Computed values

formula	case	method	zero-point correction to the co-adsorption energy of both molecules before reaction [eV]	zero-point correction to the reaction energy (from the separated reactants to the separated products) [eV]
α-quartz SiO2(0001) with a geminal silanol density of 9.7 × 10^14 OH/cm²	etch step (*O)2SiF2 + HF(g) + NH3(g) → (*O)SiF3 + *OH + NH3(g) (HF breaking the Si-O back bond, with NH3 as the proton's relay), periodic surface cell, 1.44 nm² in area	r2SCAN+rVV10	0.16	0.10